Simulation summary

compound  system  method  remark  result
isolated neutral O–Rb atom pair  lowest electronic state found, relative to the separate atoms  scalar-relativistic Hartree-Fock  not checked against measurements  E_int at R = 1 Å 46.54 eV; E_int at R = 1.1 Å 28.56 eV; E_int at R = 1.2 Å 18.07 eV; E_int at R = 1.3 Å 11.87 eV; E_int at R = 1.4 Å 8.046 eV; E_int at R = 1.5 Å 5.448 eV
an isolated pair of neutral Al and Pd atoms  lowest electronic state found, relative to the separate atoms  scalar-relativistic PBE0  not checked against measurements  E_int at R = 1.8 Å -0.963 eV; E_int at R = 2 Å -2.400 eV
an isolated pair of neutral Sc and Mn atoms  lowest electronic state found, relative to the separate atoms  scalar-relativistic PBE0  not checked against measurements  E_int at R = 0.5 Å 996.2 eV; E_int at R = 0.6 Å 528.8 eV; E_int at R = 0.7 Å 283.7 eV; E_int at R = 0.8 Å 159.8 eV; E_int at R = 0.9 Å 93.53 eV; E_int at R = 1 Å 56.06 eV
an isolated pair of neutral Cr and Sr atoms  lowest electronic state found, relative to the separate atoms  scalar-relativistic LDA  not checked against measurements  E_int at R = 0.25 Å 9466.2 eV; E_int at R = 0.3 Å 6256.5 eV; E_int at R = 0.35 Å 4230.8 eV; E_int at R = 0.4 Å 2900.7 eV; E_int at R = 0.45 Å 2066.5 eV; E_int at R = 0.5 Å 1518.8 eV
isolated neutral Tc–Ru atom pair  lowest electronic state found, relative to the separate atoms  scalar-relativistic ωB97M-V  not checked against measurements  E_int at R = 0.7 Å 913.3 eV; E_int at R = 0.8 Å 531.1 eV; E_int at R = 0.9 Å 308.1 eV; E_int at R = 1 Å 181.2 eV; E_int at R = 1.1 Å 106.8 eV; E_int at R = 1.2 Å 62.23 eV
isolated neutral B–Nb atom pair  lowest electronic state found, relative to the separate atoms  scalar-relativistic PBE0  not checked against measurements  E_int at R = 0.9 Å 56.82 eV; E_int at R = 1 Å 33.71 eV; E_int at R = 1.1 Å 19.40 eV; E_int at R = 1.2 Å 10.65 eV; E_int at R = 1.3 Å 5.128 eV; E_int at R = 1.4 Å 1.593 eV
an isolated pair of neutral Co and Sr atoms  lowest electronic state found, relative to the separate atoms  scalar-relativistic r2SCAN  not checked against measurements; r2SCAN's free Co atom has a configuration that isn't the lowest in CCSD(T)  E_int at R = 1.5 Å 6.916 eV; E_int at R = 1.6 Å 3.661 eV; E_int at R = 1.8 Å 0.936 eV; E_int at R = 2 Å -0.436 eV; E_int at R = 2.2 Å -0.831 eV
an isolated pair of neutral Na and La atoms  lowest electronic state found, relative to the separate atoms  scalar-relativistic CCSD(T)  not checked against measurements  E_int at R = 0.2 Å 10785.6 eV; E_int at R = 0.25 Å 6647.6 eV; E_int at R = 0.3 Å 4416.4 eV; E_int at R = 0.35 Å 3050.3 eV; E_int at R = 0.4 Å 2145.6 eV; E_int at R = 0.45 Å 1548.8 eV
an isolated pair of neutral W and Hg atoms  lowest electronic state found, relative to the separate atoms  scalar-relativistic LDA  not checked against measurements  E_int at R = 0.45 Å 7770.3 eV; E_int at R = 0.5 Å 5430.3 eV; E_int at R = 0.6 Å 2774.5 eV; E_int at R = 0.7 Å 1533.3 eV; E_int at R = 0.8 Å 885.2 eV; E_int at R = 0.9 Å 528.2 eV
isolated neutral Sb–Ta atom pair  lowest electronic state found, relative to the separate atoms  scalar-relativistic ωB97M-V  not checked against measurements; lacks spin-orbit coupling, which matters here  E_int at R = 1.1 Å 187.0 eV; E_int at R = 1.2 Å 123.6 eV; E_int at R = 1.3 Å 81.79 eV; E_int at R = 1.4 Å 54.06 eV; E_int at R = 1.5 Å 35.84 eV; E_int at R = 1.6 Å 23.69 eV
isolated neutral Mg–Al atom pair  lowest electronic state found, relative to the separate atoms  scalar-relativistic r2SCAN  not checked against measurements  E_int at R = 0.8 Å 100.3 eV; E_int at R = 0.9 Å 63.74 eV; E_int at R = 1 Å 42.62 eV; E_int at R = 1.1 Å 29.86 eV; E_int at R = 1.2 Å 21.70 eV; E_int at R = 1.3 Å 16.16 eV
isolated neutral Cr–Bi atom pair  lowest electronic state found, relative to the separate atoms  scalar-relativistic MP2  not checked against measurements; lacks spin-orbit coupling, which matters here  E_int at R = 1.1 Å 132.7 eV; E_int at R = 1.3 Å 59.29 eV; E_int at R = 1.4 Å 39.66 eV; E_int at R = 1.5 Å 26.46 eV; E_int at R = 1.6 Å 17.51 eV; E_int at R = 1.8 Å 7.039 eV
an isolated pair of neutral Be and Cr atoms  lowest electronic state found, relative to the separate atoms  scalar-relativistic MP2  not checked against measurements  E_int at R = 1.3 Å 6.897 eV; E_int at R = 1.4 Å 5.283 eV; E_int at R = 1.5 Å 4.120 eV; E_int at R = 1.6 Å 2.701 eV; E_int at R = 1.8 Å 0.885 eV; E_int at R = 2 Å 0.012 eV
isolated neutral He–Mo atom pair  lowest electronic state found, relative to the separate atoms  scalar-relativistic ωB97M-V  not checked against measurements  E_int at R = 0.3 Å 763.3 eV; E_int at R = 0.35 Å 544.8 eV; E_int at R = 0.4 Å 393.6 eV; E_int at R = 0.45 Å 287.3 eV; E_int at R = 0.5 Å 212.4 eV; E_int at R = 0.6 Å 121.2 eV
isolated neutral O–As atom pair  lowest electronic state found, relative to the separate atoms  scalar-relativistic CCSD(T)  not checked against measurements  E_int at R = 0.15 Å 8897.8 eV; E_int at R = 0.2 Å 5085.5 eV; E_int at R = 0.25 Å 3240.0 eV; E_int at R = 0.3 Å 2183.4 eV; E_int at R = 0.35 Å 1479.2 eV; E_int at R = 0.4 Å 1027.5 eV
an isolated pair of neutral Ne and Nb atoms  lowest electronic state found, relative to the separate atoms  scalar-relativistic Hartree-Fock  not checked against measurements  E_int at R = 1.1 Å 47.06 eV; E_int at R = 1.2 Å 32.40 eV; E_int at R = 1.3 Å 21.79 eV; E_int at R = 1.4 Å 14.59 eV; E_int at R = 1.5 Å 9.506 eV; E_int at R = 1.6 Å 6.154 eV
an isolated pair of neutral As atoms  lowest electronic state found, relative to the separate atoms  scalar-relativistic ωB97M-V  not checked against measurements  E_int at R = 0.6 Å 975.1 eV; E_int at R = 0.7 Å 556.2 eV; E_int at R = 0.8 Å 315.2 eV; E_int at R = 0.9 Å 187.5 eV; E_int at R = 1 Å 116.0 eV; E_int at R = 1.1 Å 73.35 eV
isolated neutral V–Hf atom pair  lowest electronic state found, relative to the separate atoms  scalar-relativistic PBE0  not checked against measurements  E_int at R = 0.7 Å 628.9 eV; E_int at R = 0.8 Å 358.8 eV; E_int at R = 0.9 Å 208.1 eV
isolated neutral O–Sr atom pair  lowest electronic state found, relative to the separate atoms  scalar-relativistic MP2  not checked against measurements  E_int at R = 1.6 Å -2.769 eV
isolated neutral Zn–Y atom pair  lowest electronic state found, relative to the separate atoms  scalar-relativistic Hartree-Fock  not checked against measurements  E_int at R = 0.6 Å 1045.2 eV; E_int at R = 0.7 Å 571.0 eV; E_int at R = 0.8 Å 330.5 eV; E_int at R = 0.9 Å 202.9 eV; E_int at R = 1 Å 130.3 eV; E_int at R = 1.1 Å 86.23 eV
isolated neutral I–Ir atom pair  lowest electronic state found, relative to the separate atoms  scalar-relativistic Hartree-Fock  not checked against measurements; lacks spin-orbit coupling, which matters here  E_int at R = 2 Å 2.908 eV; E_int at R = 2.2 Å 0.013 eV
isolated neutral Be–Ti atom pair  lowest electronic state found, relative to the separate atoms  scalar-relativistic CCSD(T)  not checked against measurements; less sure, as one determinant describes the pair poorly  E_int at R = 2.2 Å 0.302 eV
isolated neutral B–Si atom pair  lowest electronic state found, relative to the separate atoms  scalar-relativistic ωB97M-V  not checked against measurements  E_int at R = 0.7 Å 78.35 eV; E_int at R = 0.8 Å 51.19 eV; E_int at R = 0.9 Å 34.32 eV; E_int at R = 1 Å 22.82 eV; E_int at R = 1.1 Å 14.60 eV; E_int at R = 1.2 Å 8.822 eV
an isolated pair of neutral F and Xe atoms  lowest electronic state found, relative to the separate atoms  scalar-relativistic LDA  not checked against measurements  E_int at R = 1.8 Å -0.141 eV; E_int at R = 2 Å -1.142 eV; E_int at R = 2.2 Å -1.380 eV
isolated neutral Fe–Ir atom pair  lowest electronic state found, relative to the separate atoms  scalar-relativistic CCSD(T)  not checked against measurements; lacks spin-orbit coupling, which matters here; less sure, as one determinant describes the pair poorly  E_int at R = 2 Å -2.092 eV
isolated neutral Ar–I atom pair  lowest electronic state found, relative to the separate atoms  scalar-relativistic r2SCAN  not checked against measurements  E_int at R = 1.2 Å 86.91 eV; E_int at R = 1.3 Å 59.87 eV; E_int at R = 1.4 Å 41.43 eV; E_int at R = 1.5 Å 29.04 eV; E_int at R = 1.6 Å 20.70 eV; E_int at R = 1.8 Å 10.74 eV
isolated neutral Se–Re atom pair  lowest electronic state found, relative to the separate atoms  scalar-relativistic CCSD(T)  not checked against measurements; lacks spin-orbit coupling, which matters here  E_int at R = 1 Å 201.4 eV; E_int at R = 1.1 Å 127.9 eV; E_int at R = 1.2 Å 81.61 eV; E_int at R = 1.3 Å 51.76 eV; E_int at R = 1.4 Å 31.75 eV; E_int at R = 1.5 Å 18.78 eV
isolated neutral Sb–Hf atom pair  lowest electronic state found, relative to the separate atoms  scalar-relativistic r2SCAN  not checked against measurements; lacks spin-orbit coupling, which matters here  E_int at R = 1.8 Å 8.900 eV; E_int at R = 2 Å 1.767 eV; E_int at R = 2.2 Å -1.447 eV; E_int at R = 2.4 Å -2.551 eV
an isolated pair of neutral Se and Te atoms  lowest electronic state found, relative to the separate atoms  scalar-relativistic ωB97M-V  not checked against measurements  E_int at R = 2.2 Å -2.761 eV
an isolated pair of neutral Mg and Cu atoms  lowest electronic state found, relative to the separate atoms  scalar-relativistic LDA  not checked against measurements  E_int at R = 1 Å 51.97 eV; E_int at R = 1.1 Å 32.09 eV; E_int at R = 1.2 Å 20.18 eV; E_int at R = 1.3 Å 12.84 eV; E_int at R = 1.4 Å 8.130 eV; E_int at R = 1.5 Å 4.991 eV
isolated neutral Sc–Sr atom pair  lowest electronic state found, relative to the separate atoms  scalar-relativistic PBE0  not checked against measurements  E_int at R = 0.6 Å 815.8 eV; E_int at R = 0.7 Å 506.5 eV; E_int at R = 0.8 Å 322.1 eV; E_int at R = 0.9 Å 206.3 eV; E_int at R = 1 Å 135.4 eV; E_int at R = 1.1 Å 90.90 eV
isolated neutral In–Pt atom pair  lowest electronic state found, relative to the separate atoms  scalar-relativistic MP2  not checked against measurements; lacks spin-orbit coupling, which matters here  E_int at R = 1.8 Å 4.431 eV; E_int at R = 2 Å -1.245 eV; E_int at R = 2.2 Å -3.190 eV